Simulation summary

When Mg$_{8}$RuZn$_{2}$ in C2/m is calculated with r²SCAN, the permittivity at 633 nm (ε1) is -14 and the permittivity at 633 nm (ε2) is 25.
We ran r²SCAN on Au$_{2}$Ba$_{2}$Ga in C2/m and found that its states at Fermi level with spin-orbit coupling is 0.57 per eV per atom.